First-principles data

- OH-terminated m-ZrO2(-111) (4.5 bridging OH nm⁻²), F atom (bonded to B) of intact adsorbed BF3, adsorbate coverage of 0.75 per nm²: HSE06 ΔSCF on r2SCAN+rVV10 geometries (remark: not checked against measurements; a bond of the surface opens) ΔBE(F 1s) vs. F bonded to B in BF3(g) -3.52 eV
- bond-switching model of amorphous SiO2 at normal density, one NO molecule, at one cell's bottleneck, in a ring of 7 Si and 7 O atoms, centred 2.33 Å from the nearest atom of the undisturbed glass, closest contact N to O 2.56 Å, at the transition state: r2SCAN+rVV10 (remark: the glass is a bond-switching model; the search can miss sites where the gas takes an electron or reacts) highest harmonic normal-mode frequency of the gas species with the glass network fixed 1970 1/cm, 2nd highest harmonic frequency of the guest (host atoms fixed) 250 1/cm, 3rd highest harmonic frequency of the guest (host atoms fixed) 190 1/cm, 4th largest harmonic wavenumber of the guest species with the host immobilized 190 1/cm, 5th largest harmonic wavenumber of the guest species with the host immobilized 170 1/cm
- surface-hydroxylated m-HfO2(-111) (2.3 OH_t and 2.3 OH_br per nm²), O atom (in C5CrO5; bonded to C; O-C 1.14 Å; one of 2 alike) of the adsorbed product of the step Cr(CO)6 → Cr(CO)5* + CO, adsorbate coverage of 0.76 per nm²: r2SCAN ΔSCF on r2SCAN+rVV10 geometries (remark: its lab check passed, but had no case like this; the product may have lower forms; less sure, as electrons probably drifted into a level that the hole pulls down) O 1s binding energy (referenced to the vacuum level of the adsorbate-free surface, calibrated to one measured line) 538.86 eV, O 1s BE shift from the substrate signal 3.65 eV, relaxation contribution to the O 1s chemical shift with respect to the substrate peak 0.82 eV
- amorphous oxide of Ga and Zn in the atomic ratio 2:1, Zn atom (bonded to 4 O at 1.87 to 2.04 Å), sample 6, generated by quenching, no defect introduced: r2SCAN with semicore states (remark: such values missed their lab check; a learned potential made the glass) ⁶⁷Zn NQCC (C_Q) -23.7 MHz
- additional Mo atom in organosilicate glass (SiCOH) with a 25% fraction of CH2 bridging groups, 0 charge state, average over supercells: DFT-r2SCAN (remark: the glass is a bond-switching model) Q_Bader(Mo) at the initial minimum of the migration path 1.21 e
- ZnTe (F-43m) with Sb on 6.25% of the Te sites (1.1×10²¹ cm⁻³), periodic array of neutral dopants, at the undoped r2SCAN+rVV10 lattice, no spin-orbit coupling: TASK on r2SCAN geometries (remark: not checked against measurements) shift caused by doping in the lowest of the levels split from the top of the valence band -0.576 eV, SW of the lowest VBM sublevel 13 %, valence band edge shift due to doping (second split component from the bottom) 0.269 eV, spectral weight of the second-lowest VBM-derived level 86 %
- rhombohedral GaInO4Zn (No. 160), modeled as an ordered structure, oxygen site surrounded by 3 Ga and 1 Zn atoms: DFT-r2SCAN on-site force constant of O along the intermediate principal axis 18.9 eV/Å², largest eigenvalue of the on-site force-constant matrix of O 18.9 eV/Å²
- (0001) surface of α-Al2O3, hydroxylated with 15.3 bridging OH per nm², reaction O-H* + SiHMe3 → O-SiMe3* + H2 (first ligand exchange), simulation cell of area 1.37 nm²: r2SCAN+rVV10 highest occupied level of the slab relative to the vacuum level after the reaction and removal of any gaseous product -4.97 eV, lowest unoccupied energy level of the product slab with respect to vacuum, without any gaseous by-product -0.63 eV, change in outward dipole moment per cell from the pre-reaction to the post-reaction surface (any gaseous product removed) -0.21 e Å